Simulation summary

formula, system, functional, remark, result
Al(C2H5)2Cp adsorbed on Al-terminated θ-CuAl2(001), -, r2SCAN+rVV10//rev-vdW-DF2, the same calculation in rev-vdW-DF2 missed its lab check, "formation energy (against Al(C2H5)2Cp(g)) -1.34 eV; formation energy (against Al(s), CH4(g) and H2(g)) 8.32 eV"
adsorbed CH₃CC on Al-terminated Al₃Ti(110), -, rev-vdW-DF2, this method missed its lab check, formation energy (against CH4(g) and H2(g)) 3.46 eV
O-site N dopant in a-InGaZnO₄, "O site originally coordinated by Ga (1.81 Å), Zn (2.00 Å) and In (2.10 Å), EF at the CBM, referenced to ½N₂ and ½O₂", DFT-r2SCAN, "a learned potential made the glass; not checked against measurements, and a related check on crystals missed; one site in one model", formation energy (charge +1) 5.46 eV; formation energy (charge -1) 4.29 eV
water interstitial (H2O or 2 OH) in amorphous In-Ga-Zn oxide of atomic ratio In:Ga:Zn = 2:1:2, "at a site beside a void where it rests at charge 0 as a whole molecule, with O bonded to Zn at 2.07 Å, Fermi level at the conduction band minimum, against water vapour", DFT-HSE06, "a learned potential made the glass; not checked against measurements, and a related check on crystals missed; without dispersion; one site in one model", formation energy (charge 0) -0.28 eV